Simulation summary

We ran HSE06 on YPuNBr3 (space group C2/m) and found that its theoretical minimum direct band gap is 2.38 eV. When tetragonal BiSn4Sr3 (space group No. 140) is calculated with r²SCAN, the plasma frequency ωp is 2.08 eV, the rms Fermi velocity ⟨v_F²⟩^(1/2) is 3.20 ×10⁵ m/s, the ρλ is 40.1 ×10⁻¹⁶ Ω m², the lowest plasma frequency ωp is 1.94 eV, the largest principal plasma frequency is 2.14 eV and the ρλ along the most favorable axis is 39.6 ×10⁻¹⁶ Ω m². We ran r²SCAN on monoclinic PdTl2Rb2O6 (space group No. 12) and found that its E_form is -1.01 eV per atom. We ran r2SCAN+rVV10 on tetragonal Bi2SrSb (space group No. 123) and found that its DOS at the Fermi level is 0.46 per eV per atom. When HfNiRhSn (space group F-43m) is calculated with r²SCAN, the unscreened free-carrier plasma energy ħω_p is 3.73 eV, the energy of the lowest-lying plasmon is 14.67 eV, the solar absorptance of an opaque sample is 52 %, the T_lum (film thickness 10 nm) is 27 % and the average imaginary part of the interband relative permittivity (800–2500 nm) is 22. We ran r²SCAN on Y6MgAl5 (space group Cmmm) and found that its electric field gradient Vzz at Mg is -0.09 ×10²¹ V/m², its ηQ(Mg) is 0.86, its modulus of the magnesium nuclear quadrupole coupling e²Qq/h is 0.428 MHz and its frequency of the uppermost Mg NQR line is 0.116 MHz. When orthorhombic WLiSbO6 (space group No. 60) is calculated with r²SCAN, the elastic tensor component C11 is 155 GPa, the elastic tensor component C12 is 46.4 GPa, the elastic tensor component C13 is 55.3 GPa, the elastic tensor component C22 is 138 GPa, the elastic tensor component C23 is 57.2 GPa and the elastic tensor component C33 is 246 GPa. When tetragonal Ir4TaY2Ge3 (space group No. 115) is calculated with r²SCAN, the unscreened free-carrier plasma energy ħω_p is 2.43 eV, the smallest eigenvalue of the unscreened plasma frequency tensor is 1.53 eV, the energy of the lowest-lying plasmon is 18.04 eV, the solar absorptance of an opaque sample is 52 %, the T_lum (film thickness 10 nm) is 31 % and the width of the photon-energy range with hyperbolic dispersion is 0.00 eV. We ran r²SCAN on orthorhombic SnIn2Ir (space group No. 63) and found that its volume-specific absorption cross-section σ_abs/V of a small sphere in H₂O (400–700 nm) is 12 μm²/μm³ and its volume-specific absorption cross-section σ_abs/V of a small sphere in H₂O (700–1350 nm) is 4.1 μm²/μm³. We ran r²SCAN on monoclinic CuK2Si4O10 (space group No. 11) and found that its Si–O nearest-neighbor distance is 1.58 angstrom, its Cu–O nearest-neighbor distance is 1.92 angstrom and its K–O nearest-neighbor distance is 2.69 angstrom. When hexagonal Al3Pt2IrZr3 (space group No. 189) is calculated with r²SCAN, the Pt–Al nearest-neighbor distance is 2.58 angstrom, the Ir–Al nearest-neighbor distance is 2.62 angstrom and the Zr–Ir nearest-neighbor distance is 2.74 angstrom. We ran r2SCAN+rVV10 on monoclinic Sn(SO4)2·2H2O (space group No. 14) and found that its elastic tensor component C44 is 36.1 GPa, its elastic tensor component C55 is 31.3 GPa, its elastic tensor component C66 is 14.1 GPa, its elastic tensor component C15 is 9.7 GPa, its elastic tensor component C25 is -6.2 GPa and its elastic tensor component C35 is 2.9 GPa.